formula	symmetry	theory	remark	electron effective mass [mₑ]
trigonal Al4AsGa2Sb5	P3m1	mBEEF	-	0.08
trigonal F6HgInRb	P312	DFT (r2SCAN)	-	0.73
tetragonal N4TeZn3	I-42m	HLE17	-	0.15
CsIrSe2	P-3m1	DFT (PBEsol)	-	0.39
monoclinic Al3As2InSb2	Cm	hybrid DFT (HSE06)	-	0.11
monoclinic CdCu2S2Se2Ti	C2	DFT (PBEsol)	-	0.82
tetragonal ordered Sc0.5In0.5N	P4/nmm	MS-PBEl	-	0.35
orthorhombic AgBiSe	Pnma	hybrid DFT (HSE06)	doubtful: the gap is so narrow that the bands may be inverted	0.05